Calculated properties

| crystal | case | theory | remark | result |
|---|---|---|---|---|
| Ru(0001) surface with a 1/4 ML p(2×2) oxygen adlayer in hcp hollow sites | C atom (bonded to 2 H and 2 C; one of 2 alike) of intact adsorbed BuNH2, 0.99 nm⁻² coverage | r2SCAN ΔSCF on r2SCAN+rVV10 geometries | not checked against measurements | initial-state part of the C 1s shift (relative to C bonded to 2 H and 2 C in gaseous BuNH2, 1.52 and 1.52 Å from its heavy neighbours, after adding the adsorbate-free surface's work function) 0.97 eV |
| baddeleyite (ZrO2) | C substituting for O complexed with C substituting for O, charge +2, on the O site with 3 Zr at 2.05 to 2.16 Å, atom: C with 1 C at 1.25 Å and 3 Zr at 2.38 to 2.72 Å, part of the defect | r2SCAN ΔSCF | such values missed their lab check | initial-state component of the C 1s XPS chemical shift, referenced to the carbon interstitial in the +4 charge state -7.14 eV |
| bare Cu(111) | C atom (bonded to 3 H and Ga) of intact adsorbed GaMe, coverage 1.14 per nm² | r2SCAN ΔSCF on r2SCAN+rVV10 geometries | not checked against measurements | initial-state part of the C 1s shift (relative to C bonded to 3 H and Ga in gaseous GaMe, after adding the adsorbate-free surface's work function) 1.49 eV |
| OH-terminated α-cristobalite SiO2(101) bearing 4.9 single Si–OH groups per square nanometer | C atom (in C2H5Al; bonded to 2 H and Al) of the adsorbed product of the step O-AlMe2* + H → O-AlMe(CH2)* + H2 (earlier: AlMe3 monomer binds at O-H and loses Me as CH4), 0.61 nm⁻² coverage | r2SCAN ΔSCF on r2SCAN+rVV10 geometries | not checked against measurements; the product may have lower forms; about the mean of a spin-split line | initial-state term of the carbon 1s core-level shift (CLS), taking carbon bonded to 3 H and Al in an isolated Al(CH₃)₃ molecule as zero 0.99 eV |
| TiN(111) with a mixed O/OH termination (O:OH = 2:1) filling all sites of the next N layer | C atom (in C6H16N, which has no bond to the surface; bonded to 2 H, N and C; one of 3 alike) of reacted NEt3 (turned into C6H16N (with H from the slab, with no bond to the surface)), 1.08 nm⁻² coverage | r2SCAN ΔSCF on r2SCAN+rVV10 geometries | not checked against measurements; an idealized termination; other products may be lower | initial-state part of the C 1s shift (relative to C bonded to 2 H, N and C in gaseous NEt3, after adding the adsorbate-free surface's work function) 1.78 eV |
| H-terminated Si(100)-(2×1) (one H per dimer atom) | C atom (in C5H5Ru; bonded to H, 2 C and Ru; one of 5 alike) of the adsorbed product of the step Si-H* + RuCp2 → Si-Ru(C5H5)* + CpH, 0.85 nm⁻² coverage | r2SCAN ΔSCF on r2SCAN+rVV10 geometries | not checked against measurements; the product may have lower forms | initial-state part of the C 1s shift (relative to C bonded to H, 2 C and Ru in gaseous RuCp2) 1.45 eV |
| bare W(110) | C atom (bonded to H, 2 C and Hf; one of 5 alike) of intact adsorbed HfCp(NMe2)3, coverage 0.88 per nm² | r2SCAN ΔSCF on r2SCAN+rVV10 geometries | not checked against measurements | initial-state part of the C 1s shift (relative to C bonded to H, 2 C and Hf in gaseous HfCp(NMe2)3, after adding the adsorbate-free surface's work function) 1.89 eV |
| RuAl(110) (clean surface) | C atom (in C2H5Zn; bonded to 3 H and C) of reacted ZnEt2 (split into C2H5Zn (on Ru) and C2H5 (on Ru)), 1.00 nm⁻² coverage | r2SCAN ΔSCF on r2SCAN+rVV10 geometries | not checked against measurements; other products may be lower | initial-state part of the C 1s shift (relative to C bonded to 3 H and C in gaseous ZnEt2, after adding the adsorbate-free surface's work function) 0.59 eV |